First-principles data

Crystal & Space group & Theory & Result \\
\hline
TaHS & P3̄m1, no. 164 & r²SCAN+rVV10 & states at Fermi level with spin-orbit coupling 0.12 per eV per atom; cohesive energy with spin-orbit coupling 5.19 eV/atom \\
Sn₇Co₅ & I4mm, no. 107 & DFT-r2SCAN & states at Fermi level with spin-orbit coupling 0.41 per eV per atom \\
PaCeK₂Se₄ & P2/m, no. 10 & r²SCAN+rVV10 & states at Fermi level with spin-orbit coupling 0.44 per eV per atom \\
In₂IrSr₂ & C2/m, no. 12 & DFT-r2SCAN & states at Fermi level with spin-orbit coupling 0.57 per eV per atom \\
Sn₂IrCa₈ & C2/m, no. 12 & DFT-r2SCAN & states at Fermi level with spin-orbit coupling 0.45 per eV per atom \\
NbHf₂Si₂ & P4/mbm, no. 127 & DFT-r2SCAN & states at Fermi level with spin-orbit coupling 0.34 per eV per atom; cohesive energy with spin-orbit coupling 6.40 eV/atom \\
Ir₂RhMn & I4̄m2, no. 119 & DFT-r2SCAN & states at Fermi level with spin-orbit coupling 0.87 per eV per atom; cohesive energy with spin-orbit coupling 5.57 eV/atom \\
Au₂Ca₃As & P3̄m1, no. 164 & DFT-r2SCAN & states at Fermi level with spin-orbit coupling 0.43 per eV per atom \\
WFeIr6 & P4/mmm & DFT-r2SCAN & states at Fermi level with spin-orbit coupling 0.65 per eV per atom; cohesive energy with spin-orbit coupling 6.58 eV/atom \\
TlPdSe & C2/m & r²SCAN+rVV10 & states at Fermi level with spin-orbit coupling 0.15 per eV per atom \\
Ru₅ZrHf₂B₂ & P4/mbm, no. 127 & DFT-r2SCAN & states at Fermi level with spin-orbit coupling 0.57 per eV per atom; cohesive energy with spin-orbit coupling 6.75 eV/atom \\
YAgAu2 & Fm-3m & DFT-r2SCAN & states at Fermi level with spin-orbit coupling 0.44 per eV per atom \\
Sb₃Te₂ & R3̄m, no. 166 & r²SCAN+rVV10 & states at Fermi level with spin-orbit coupling 0.55 per eV per atom \\
Mo₅Ta₃ & R3̄m, no. 166 & DFT-r2SCAN & states at Fermi level with spin-orbit coupling 0.50 per eV per atom \\
Bi₄InBa₄ & P4₂/nmc, no. 137 & r²SCAN+rVV10 & states at Fermi level with spin-orbit coupling 0.40 per eV per atom \\
YPt5Sn2 & Immm & DFT-r2SCAN & states at Fermi level with spin-orbit coupling 0.32 per eV per atom \\
RuPt8 & I4/mmm & DFT-r2SCAN & states at Fermi level with spin-orbit coupling 1.09 per eV per atom; cohesive energy with spin-orbit coupling 5.26 eV/atom \\
IrFe₂Si & P4mm, no. 99 & DFT-r2SCAN & states at Fermi level with spin-orbit coupling 0.32 per eV per atom; cohesive energy with spin-orbit coupling 5.37 eV/atom \\
Rh₄ScLa₂Sb₃ & P4̄m2, no. 115 & DFT-r2SCAN & states at Fermi level with spin-orbit coupling 0.64 per eV per atom \\
IrRu₂V & P1, no. 1 & DFT-r2SCAN & states at Fermi level with spin-orbit coupling 0.74 per eV per atom; cohesive energy with spin-orbit coupling 6.09 eV/atom \\
Ag₄PtPd₇ & P1̄, no. 2 & DFT-r2SCAN & states at Fermi level with spin-orbit coupling 0.91 per eV per atom \\
In₄AuNi₂ & R3̄m, no. 166 & DFT-r2SCAN & states at Fermi level with spin-orbit coupling 0.45 per eV per atom \\
Sn₆AuSe₃S₂ & C2/m, no. 12 & r²SCAN+rVV10 & states at Fermi level with spin-orbit coupling 0.29 per eV per atom \\
CuPdHf₂ & P4/mmm, no. 123 & DFT-r2SCAN & states at Fermi level with spin-orbit coupling 0.89 per eV per atom \\